Computed values

According to LDA, Ti$_{2}$RuZn (P4/mmm) has a D(E) averaged from about 0.2 eV below to about 0.2 eV above E$_{F}$ of 0.440 states/eV per atom and an average electron speed at the Fermi level of 3.160 10⁵ m/s.

At the r²SCAN level, titanium carbide (TiC) (P-6m2) shows a D(E) averaged from about 0.2 eV below to about 0.2 eV above E$_{F}$ of 0.172 states/eV per atom.

At the PBEsol level, VNi (P2$_{1}$/m) (ε = +1.6% along [010], all other strain components zero) shows a D(E) averaged from about 0.2 eV below to about 0.2 eV above E$_{F}$ of 1.240 states/eV per atom, an average electron speed at the Fermi level of 2.464 10⁵ m/s, an elastic strain energy of 3.648 meV per atom and a uniaxial stress (tension positive) of 6.033 GPa.

At the PBEsol+SOC level, Co$_{5}$Pt (Cmmm) shows a D(E) averaged from about 0.2 eV below to about 0.2 eV above E$_{F}$ of 1.179 states/eV per atom, a maximum local spin moment of 1.703 μB and a highest atom-resolved orbital moment m$_{L}$ in absolute value of 0.078 μB.

At the r²SCAN level, In$_{2}$Al$_{3}$N$_{2}$Sb$_{3}$ (R3m) shows a D(E) averaged from about 0.2 eV below to about 0.2 eV above E$_{F}$ of 0.199 states/eV per atom.

According to r²SCAN, Ru$_{2}$Al$_{3}$ (I4/mmm) (under +3.38% shear between [100] and [001]) has a D(E) averaged from about 0.2 eV below to about 0.2 eV above E$_{F}$ of 0.244 states/eV per atom, an elastic strain energy of 6.103 meV per atom and a shear stress τ of 4.229 GPa.

According to PBEsol+SOC, La$_{2}$VNiO$_{6}$ (R-3) (remark: not the ground state) has a D(E) averaged from about 0.2 eV below to about 0.2 eV above E$_{F}$ of 0.565 states/eV per atom, a maximum local spin moment of 1.358 μB and a highest atom-resolved orbital moment m$_{L}$ in absolute value of 0.120 μB.

According to HSE06, In4NSb3 (Amm2) has a D(E) averaged from about 0.2 eV below to about 0.2 eV above E$_{F}$ of 0.222 states/eV per atom.

According to vdW-DF3-opt2, Au3Ge (Pm-3m) has a D(E) averaged from about 0.2 eV below to about 0.2 eV above E$_{F}$ of 0.292 states/eV per atom.

At the PBEsol+SOC level, PdLiIn$_{2}$ (Fm-3m) shows a D(E) averaged from about 0.2 eV below to about 0.2 eV above E$_{F}$ of 0.271 states/eV per atom.

At the HSE06 level, Zr2MoAu (Fm-3m) (on the lattice of Ti2MoAu) shows a D(E) averaged from about 0.2 eV below to about 0.2 eV above E$_{F}$ of 0.583 states/eV per atom and an average electron speed at the Fermi level of 5.234 10⁵ m/s.

According to HSE06, BaPdAlGa (R3m) has a D(E) averaged from about 0.2 eV below to about 0.2 eV above E$_{F}$ of 0.657 states/eV per atom and an average electron speed at the Fermi level of 4.317 10⁵ m/s.